Computed values

The reaction Mo(cht)(CO)3 → Mo(cht)(CO)2* + CO* (Mo(cht)(CO)3 = tricarbonyl(cycloheptatriene)molybdenum) at a full inhibitor layer of acetic acid (bound by AcOH → C2H3O2* + ½ H2; 7.4 per nm²), less one molecule per cell, on W(110) (clean surface) (1.48 nm² cell) was studied in rev-vdW-DF2//r²SCAN+rVV10 (remark: not checked against measurements; a lower path may exist; an unconfirmed saddle), where its transition-state energy (relative to the separated reactants) equals 1.66 eV, its activation barrier (from the adsorbed state) equals 2.11 eV and its shift of the transition-state energy by the inhibitor (inhibited less uninhibited surface, each at its best site) equals 6.88 eV.
Within HSE06-D3(BJ)//r²SCAN+rVV10, the reaction [C5H7O2]* + Hf(NEtMe)4 → NEtMe* + [C5H7O2]Hf(NEtMe)3 (Hf(NEtMe)4 = tetrakis(ethylmethylamido)hafnium) at a full inhibitor layer of acetylacetone (enol) (bound by Hacac + NH2* → C5H7O2* + NH3; 3.4 per nm²) on a-Si$_3$N$_4$ surface bearing 4.3 NH$_2$ groups and 4.3 NH groups per nm² (1.16 nm² cell) (remark: not checked against measurements; from a constrained structure, not a true saddle; its edge-sharing tetrahedra may be unusually reactive; one patch of a glass that a learned potential made; other bonds change too; the slab has a lower form) is found to have a transition-state energy (relative to the separated reactants) of 5.47 eV and an activation barrier (from the adsorbed state) of 6.25 eV.
The reaction MoOF4 → MoOF3* + F* at a full inhibitor layer of bis(dimethylamino)dimethylsilane (bound by SiMe2(NMe2)2 + H* → SiC4H12N* + C2H7N; 2.1 per nm²) on amorphous SiO2 with 4.1 OH per nm² (1.45 nm² cell) was studied in optB88-vdW//r²SCAN+rVV10 (remark: not checked against measurements; from a constrained structure, not a true saddle; one patch of a glass that a learned potential made; the slab has a lower form), where its transition-state energy (relative to the separated reactants) equals 0.59 eV, its activation barrier (from the adsorbed state) equals 1.65 eV and its shift of the transition-state energy by the inhibitor (inhibited less uninhibited surface, each at its best site) equals 0.83 eV.
Within optB88-vdW//r²SCAN+rVV10, the reaction [C5H7O2]* + Hf(NMe2)4 → NMe2* + [C5H7O2]Hf(NMe2)3* (Hf(NMe2)4 = tetrakis(dimethylamido)hafnium) at a full inhibitor layer of acetylacetone (enol) (bound by Hacac + OH* → C5H7O2* + H2O; 3.3 per nm²) on amorphous HfO$_2$ surface with an OH density of 6.7 nm⁻² (1.19 nm² cell) (remark: not checked against measurements; from a constrained structure, not a true saddle; one patch of a glass that a learned potential made) is found to have a transition-state energy (relative to the separated reactants) of 1.13 eV and an activation barrier (from the adsorbed state) of 2.13 eV.
Within r²SCAN+rVV10, the reaction MoCl5 → MoCl4* + Cl* at a full inhibitor layer of ethanethiol (bound by EtSH → C2H5S* + ½ H2; 5.9 per nm²) on Mo(110) (clean surface) (1.54 nm² cell) (remark: not checked against measurements; the inhibitors move aside, over an unknown barrier; the top may be a constrained point on the way into the layer) is found to have a transition-state energy (relative to the separated reactants) of -1.26 eV.
Within RPBE//r²SCAN+rVV10, the reaction Ru(tmm)(CO)3 → C7H5O3Ru* + H* (by C-H scission; Ru(tmm)(CO)3 = tricarbonyl(trimethylenemethane)ruthenium) on Ru(0001) (clean surface) (1.01 nm² cell) (remark: r2SCAN+rVV10 missed its lab check on barriers) is found to have a transition-state energy (relative to the separated reactants) of -0.46 eV.
The reaction O-[C3H9Si]* + AlMe3 → O-AlMe2* + [C3H9Si]Me (AlMe3 = trimethylaluminium) at a full inhibitor layer of (dimethylamino)trimethylsilane (bound by SiMe3(NMe2) + H* → SiC3H9* + C2H7N; 2.7 per nm²) on amorphous Al$_2$O$_3$ surface with an OH density of 7.2 nm⁻² (1.11 nm² cell) was studied in r²SCAN+rVV10 (remark: not checked against measurements; one patch of a glass that a learned potential made; the slab has a lower form), where its transition-state energy (relative to the separated reactants) equals 0.51 eV, its activation barrier (from the adsorbed state) equals 1.41 eV, its reaction energy (from the separated reactants to the adsorbed products) equals -0.58 eV and its reaction energy (from the separated reactants to the separated products) equals -0.02 eV.
Within optB88-vdW//r²SCAN+rVV10, the reaction Ru(EtCp)2 → C14H17Ru* + H* (by C-H scission, on the surface's metal atoms; Ru(EtCp)2 = bis(ethylcyclopentadienyl)ruthenium) at a full inhibitor layer of pivalic acid (bound by tBuCOOH → C5H9O2* + ½ H2; 3.9 per nm²) on bare TiN(100) surface (1.78 nm² cell) (remark: not checked against measurements; from a constrained structure, not a true saddle; the reference layer relaxed to a lower form) is found to have a transition-state energy (relative to the separated reactants) of 2.46 eV and a shift of the transition-state energy by the inhibitor (inhibited less uninhibited surface, each at its best site) of 2.25 eV.
Within r²SCAN+rVV10, the reaction [Cl]* + Hf(NMe2)4 → NMe2* + [Cl]Hf(NMe2)3 (Hf(NMe2)4 = tetrakis(dimethylamido)hafnium) at a full inhibitor layer of trichloro(propyl)silane (bound by Si(nPr)Cl3 → SiC3H7Cl2* + Cl*; 2.0 per nm²) on Cu(111) (clean surface) (1.48 nm² cell) (remark: not checked against measurements; from a constrained structure, not a true saddle) is found to have a transition-state energy (relative to the separated reactants) of 0.24 eV and an activation barrier (from the adsorbed state) of 0.98 eV.